Calculated properties

According to PBE0-D3(BJ), the gas-phase reaction Te(OtBu)2 → Te(OtBu) + OtBu has an initial-state Te-O bond length for the ligand that is lost of 1.945 Å, a Σ(Wiberg-Mayer bond orders) to the leaving ligand of 0.82, a compliance-based force constant of the bond that breaks of 317 N/m, a net Bader charge on the leaving group in the reactant of -0.56 e and a bond snapping energy (electronic, unrelaxed fragments) of 258 kJ mol⁻¹.